| crystal | space group | case | functional | remark | result |
|---|---|---|---|---|---|
| Si0.5Ge0.5(100)-(2×1), with one H on each dimer atom, after replacing 4.9 H per nm² by Br | - | reaction H(surface) + HBr(g) → Br(surface) + H2(g), 1.23 nm² cell | HSE06//r2SCAN+rVV10 | r2SCAN+rVV10 missed its lab check on metals; one random arrangement of the alloy | mean energy change of the reaction on going from zero to this coverage -0.65 eV; mean differential reaction energy over the coverage step from 3.3 per nm² to this coverage -0.51 eV |
| short-circuited RuO2(100)/HfO2(001)/RuO2(100) capacitor with a polar Pca2_1 film and O-terminated electrodes | - | 8 cation planes thick, rutile RuO2 strained to fit the film, abrupt single-domain model, polarization counted from cubic fluorite | RPBE on r2SCAN+rVV10 geometries | the same calculation in HSE06 missed its lab check; an electrode reconstructed; sensitive to spin | electron injection barrier at the electrode from which the polarization points away 3.74 eV; n-type SBH (polarization into the interface) 2.18 eV; hole Schottky barrier height with polarization pointing away from the interface 0.78 eV; hole barrier height for polarization directed toward the interface 2.35 eV |
| conversion of adsorbed Mo(CH2CHCHCH2)2 and adsorbed oxygen into adsorbed Mo(CH2CHCHCH2)(CH2CHCCH2) and adsorbed OH on Mo(110) | - | - | harmonic transition-state theory on RPBE//rev-vdW-DF2 | the barrier may be far too high, as the path may not begin at the reactant's lowest pose | lg(kf/s⁻¹) at 200 °C, site-normalised, unit coverages -2.6; lg(kf/s⁻¹) at 300 °C, site-normalised, unit coverages 0.2; lg(kf/s⁻¹) at 400 °C, site-normalised, unit coverages 2.2; log10 of the reverse rate constant in s⁻¹ at 300 °C, per site at unit coverages 8.1 |
| reaction MoCl4* + SiCl3* → MoCl3* + SiCl4* on Si-terminated hexagonal MoSi2(10-11) | - | - | r2SCAN+rVV10//rev-vdW-DF2 | this method puts whole depositions too far uphill; the surface itself rearranges | energy change of the surface reaction, each species adsorbed on its own -0.20 eV |
| reaction Ru(acac)2(CO)2* → Ru(CH3C(O)CHC(CH2)O)(acac)(CO)2* + H* on Ru(0001) precovered with 13.2 Al per nm² | - | 1.59 nm² cell, acac: acetylacetonate | r2SCAN+rVV10//rev-vdW-DF2 | the same calculation in rev-vdW-DF2 missed its lab check on clean surfaces' barriers; the surface itself rearranges; the search may have missed a lower arrangement of the layer | apparent activation energy relative to the gas-phase reactant -2.59 eV |
| cubic Cu | Fm-3m, No. 225 | suspended (110)-oriented film, 0.76 nm in thickness,, 6 atomic layers, with 5.5 Cl atoms/nm² adsorbed in an ordered layer on the top face, 300 K, current along [001] | r2SCAN | not checked against measurements | Sharvin conductance per unit width with EF shifted by -0.2 eV 6.99 G₀/nm; Sharvin conductance per unit width with EF shifted by -0.1 eV 7.24 G₀/nm; Sharvin conductance per unit width with EF shifted by +0.1 eV 8.55 G₀/nm; Sharvin conductance per unit width with EF shifted by +0.2 eV 8.27 G₀/nm |
| amorphous InGaO_x (In/Ga = 1/5) | - | O atom (bonded to 3 Ga; 3.76 Å from the defect) at interstitial H (charge -1; as a hydroxyl; nearest metals Ga at 2.4 Å, Ga at 2.4 Å, In at 2.5 Å, In at 2.6 Å and Ga at 3.0 Å) | r2SCAN | such values missed their lab check; a learned potential made the glass; metals trap two of the electrons, and in HSE06 such forms are almost never as stable as charge +1 | C_Q (e²qQ/h) of ¹⁷O 2.70 MHz; quadrupolar asymmetry 0.72 |
| C dangling bond on a top-layer C_Si antisite back-bonded to three C atoms near the polar-face SiO2/4H-SiC interface (model 4) | - | 1.1 Å into the 4H-SiC from interface 1, the Si face, (0001), of 4H-SiC against SiO2 | HSE06 | one site in one model | net spin moment of the cell at charge 0 1 μ_B; distance from the C atom to its nearest bonded neighbour, C, charge state 0 1.575 Å; IAO charge of the C atom, charge state 0 0.01 e; Hirshfeld spin on the main spin-bearing atom, C, q = 0 0.57 μ_B |
| gas-phase dissociative ionization e⁻ + HfCp2(NH2)2 → HfCp2(NH2) + NH2⁺ + 2 e⁻ | - | - | B2GP-PLYP-D3(BJ)//ωB97X-D3(BJ) | not checked against measurements | thermochemical reaction threshold ΔE(0 K) 14.84 eV |
| the gas-phase dissociation YBr → Y + Br | - | - | CCSD(T)//ωB97X-D3(BJ) | not checked against measurements; includes a large, rough spin-orbit shift; an atom's spin-orbit lowering may be too small | bond cleavage energy at 0 K 4.58 eV |
| vitreous HfO2 | - | reaction Hf-O + NH3 → Hf-NH2 + H-O of one molecule with one Hf-O bond, at one 2.2 Å bond picked as typical, with the attacked Hf bonded to 6 O, and the leaving O to 4 Hf at angles of 99°, 102° and 105° to the bond | rev-vdW-DF2 on r2SCAN+rVV10 geometries | barely checked against measurements; a learned potential made the glass; other bonds change too; probably about 0.2 eV too low, to judge by coupled cluster on molecules; the search is unsure in glasses with a metal; includes the molecule's move from another atom, where it may react more easily; the attacked bond doesn't fully break | E_act with respect to the molecule's most favorable state next to the bond 2.89 eV |
| the gas-phase dissociative electron attachment e⁻ + GaCl(AsH3) → GaCl⁻ + AsH3 | - | - | PBE0-D3(BJ)//ωB97X-D3(BJ) | not checked against measurements | thermochemical reaction threshold ΔE(0 K) -0.12 eV |